r2SCAN with HSE06 band edges predicts that Fe on Sn's site in Ba2TiSnO6 (Fm-3m) (remark: further charges may be stable) has a trap level E$_t$ − E$_v$ (0/+1) of 1.56 eV, a donor ionization energy (0/+1) of 2.92 eV, an acceptor ionization energy (-1/0) of 1.58 eV and a trap depth E$_c$ − E$_t$ (-1/0) of 2.90 eV.
DFT (r2SCAN) predicts that the 197Au Mössbauer effect in SrMg$_2$Au$_2$In (P$\bar{3}$m1) has a quadrupole splitting ΔE$_Q$ of Au of 0.81 mm/s, a V$_{zz}$ at the Au nucleus of 7.66 ×10²¹ V/m² and an asymmetry parameter η of the Au EFG tensor of 0.00.
r2SCAN+SOC predicts that Fe2Pd8Au (C2/m) has a Fe orbital moment for magnetization along the b axis of 0.061 Bohr magnetons.
HSE06+SOC gives conduction electrons in CaB$_{12}$H$_{12}$ (C2/c) a Seebeck coefficient (1e+21 cm⁻³ doping, 600 K) of -50 uV/K.
DFT (r2SCAN) gives Sc$_3$RhC$_4$ (C2/m) a lowest plasmon frequency of 13.89 eV and a spectral width of the indefinite-permittivity range of 0.08 eV.
r2SCAN+rVV10 predicts that Rb$_2$CuAuBr$_6$ (I4/mmm) has a V$_{zz}$ at the Au nucleus of 0.80 ×10²¹ V/m², an asymmetry parameter η of the Au EFG tensor of 0.00, an absolute value of the nuclear quadrupole coupling constant of gold of 10.6 MHz and a highest NQR transition frequency for Au of 5.28 MHz.
r2SCAN with HSE06 band edges gives the $\mathrm{F_{i}}$ defect in SrTaF$_7$ (P2$_1$/m) a number of unpaired electrons (q = +1) of 0.00.
r2SCAN+SOC gives TiFe$_2$B$_2$ (I4/mmm) a MCA constant of 0.63 MJ/m³, an E$_{MCA}$ of 0.096 meV per magnetic atom, a magnetocrystalline anisotropy field μ₀H_A of 1.7 T, a magnetic hardness parameter √(K/(μ₀M_s²)) of 0.96 and a theoretical maximum energy product of 174 kJ/m³.
r2SCAN+rVV10 predicts that Na$_2$UPuTe$_4$ (P2/m) has a mean Bader charge on sodium atoms of 0.85 e, a mean Bader charge on uranium atoms of 1.73 e, a mean Bader charge on plutonium atoms of 1.57 e and a mean Bader charge on tellurium atoms of -1.25 e.
r2SCAN with HSE06 band edges gives the $\mathrm{Ge_{Hf}}$ defect in HfGe$_2$O$_6$ (C2/c) (under the most favorable growth conditions for the defect) a formation energy with the Fermi level at midgap of 0.95 eV.
r2SCAN with HSE06 band edges predicts that the $\mathrm{Sb_{Ge}}$ defect in clinopyroxene CaZnGe$_2$O$_6$ (C2/c) (under the most favorable growth conditions for the defect) (remark: further charges may be stable) has a defect formation energy of the +1 charge state for E$_F$ at the valence band edge of -1.29 eV, a defect formation energy of the 0 charge state for E$_F$ at the valence band edge of 2.20 eV and a defect formation energy of the -1 charge state for E$_F$ at the valence band edge of 5.64 eV.
DFT (r2SCAN) gives the 193Ir Mössbauer effect in Ti$_2$IrPdCu$_2$Al$_2$ (P$\bar{4}$m2) a quadrupole splitting ΔE$_Q$ of Ir of 0.34 mm/s, a V$_{zz}$ at the Ir nucleus of 2.22 ×10²¹ V/m² and an asymmetry parameter η of the Ir EFG tensor of 0.00.